Simulation summary

In₂GaTe₃ (space group P3̄m1, trigonal), biaxially strained by +2% in the (0001) plane by r2SCAN meta-GGA => electron-phonon resistivity at 300 K 43.7 μΩ-cm
Al₄PAs₂Sb (space group P4̄2m, tetragonal) by DFT (PBEsol) => compression modulus 70 GPa
SrZrAs2O8 (space group C2/m) by r2SCAN+D3(BJ)-ATM => enthalpy of formation -2.40 eV atom⁻¹
Mg6In2N (space group Fm-3m) by PET-OMat-S (machine-learned potential) => compression modulus 49 GPa
ZrIrP (space group F-43m) by DFT (PBEsol) (remark: without LO-TO splitting) => ω_max(Γ) 256 cm⁻¹
Rb4AuBr3 (space group Cmmm) by WC (remark: doubtful) => effective mass of electrons 0.88 m0
Mg2IrAl3 (space group R-3m) by PBEsol+SOC => theoretical band gap 0.00 eV
CsCu4P3 (space group R-3m) by r2SCAN meta-GGA => volume 18.5 Å³/atom
Ru₂Co₂Ni (space group P2/m, monoclinic), biaxially strained by -1% in the (001) plane by DFT (PBEsol) => volume 11.7 Å³/atom
MnAu₂Ga (space group Fm3̄m, cubic) by r2SCAN meta-GGA => minimum optical phonon frequency ω_min at the Γ point (imaginary modes negative) 75.04 cm⁻¹
MgYAu₂Cd₂ (space group P3̄m1, trigonal) by DFT (PBEsol) => density of states N(E) averaged over approximately EF ± 0.2 eV 0.487 states/eV per atom, VRH shear modulus G 21.61 GPa, E_Hill 59.73 GPa, single-crystal elastic constant C11 147.6 GPa, single-crystal elastic constant C12 100.2 GPa, single-crystal elastic constant C13 50.02 GPa
Pb₄Cd₂Se₅Te (space group P3̄m1, trigonal), biaxially strained by +0.75% in the (0001) plane by HSE06 hybrid DFT => minimum optical phonon frequency ω_min at the Γ point (imaginary modes negative) 22.27 cm⁻¹
RuRh7 (space group Fm-3m), on the lattice of RuPt7 by DFT (PBEsol) => λep 0.538, electron mean free path at 300 K 4.269 nm
SrGa2S4 (space group I422) by HSE06 hybrid DFT => enthalpy of formation -1.29 eV atom⁻¹
InAlBP₃ (space group Pmn2₁, orthorhombic) by B1WC => theoretical minimum direct band gap 1.306 eV
Be₂ZnCdTe₄ (space group Pm, monoclinic) by MACE-MPA-0 (machine-learned potential) => volume 27.7 Å³/atom
Ga₂AlP₂Bi (space group I4̄m2, tetragonal) by PET-OMAD-S (machine-learned potential) => VRH shear modulus G 29.43 GPa, E_Hill 76.42 GPa, single-crystal elastic constant C11 102.6 GPa, single-crystal elastic constant C12 38.34 GPa, single-crystal elastic constant C13 49.17 GPa, single-crystal elastic constant C33 89.85 GPa
GaAl₃BSb₅ (space group R3m, rhombohedral) by HSE06 hybrid DFT => volume 27.0 Å³/atom
Cd3Se2Te (space group P3m1) by DFT (PBEsol) => minimum optical phonon frequency ω_min at the Γ point (imaginary modes negative) 28.00 cm⁻¹, lattice thermal conductivity (κxx + κyy + κzz)/3 at 300 K 4.798 W m-1 K-1, lattice thermal conductivity κ⊥ (normal to c) at 300 K 4.839 W m-1 K-1, κph ∥ c at 300 K 4.717 W m-1 K-1, orientation-averaged phonon thermal conductivity at 300 K for isotopically pure material 4.868 W m-1 K-1
Sr₃Al₂O₆ (space group I4/mmm, tetragonal) by r2SCAN meta-GGA => theoretical minimum direct band gap 2.710 eV; vs observed: Sr3Al2O6 (Pa-3): band gap = 6.3 eV
Zr₂Ru₃In (space group P4/mmm, tetragonal) by r2SCAN+rVV10 => density of states N(E) averaged over approximately EF ± 0.2 eV 0.374 states/eV per atom
BaNbP₂O₈ (space group C2/m, monoclinic), uniaxial strain ∥ [100]: +0.75% by r2SCAN meta-GGA (remark: without LO-TO splitting) => ω_max(Γ) 1182 cm⁻¹
ZrNbV₂N₄ (space group Pmm2, orthorhombic) by SCAN (remark: doubtful: it includes the strain energy of another functional's geometry) => enthalpy of formation -1.34 eV atom⁻¹
Ca₂CdSeO₆ (space group R3̄, rhombohedral) by B3LYP => theoretical band gap 3.47 eV
In2GaAsP2 (space group I-4m2) by PET-MAD-S 1.6 (machine-learned potential) => volume 24.6 Å³/atom
MgCaSe₂ (space group R3m, rhombohedral) by GAM (remark: without LO-TO splitting) => ω_max(Γ) 273 cm⁻¹
KIrS2 (space group P-3m1) by PET-OMat-S (machine-learned potential) => minimum optical phonon frequency ω_min at the Γ point (imaginary modes negative) 94.10 cm⁻¹, lattice thermal conductivity (κxx + κyy + κzz)/3 at 300 K 16.14 W m-1 K-1, lattice thermal conductivity κ⊥ (normal to c) at 300 K 22.62 W m-1 K-1, κph ∥ c at 300 K 3.183 W m-1 K-1, orientation-averaged phonon thermal conductivity at 300 K for isotopically pure material 16.60 W m-1 K-1
CsAgSnCl6 (space group P312), +6.75% shear strain between [11-20] and [1-100] by DFT (PBEsol) => theoretical band gap 1.70 eV
KNbO3 (space group Amm2), +0.8% biaxial strain in the (010) plane by WC => theoretical minimum direct band gap 2.910 eV
PdPtF₆ (space group R3̄, rhombohedral), uniaxial strain ∥ [0001]: +1% by HSE06 hybrid DFT (remark: doubtful: it relaxed to a cell whose proportions differ from the given one's by over 8%) => theoretical band gap 0.00 eV
Cd2MnS3 (space group P63mc) by r2SCAN meta-GGA (remark: not the ground state) => minimum optical phonon frequency ω_min at the Γ point (imaginary modes negative) 26.54 cm⁻¹
InGa₂AlP₄ (space group P3m1, trigonal), same cell size and shape as InGa₂AlAs₄ by HSEsol => theoretical minimum direct band gap 1.413 eV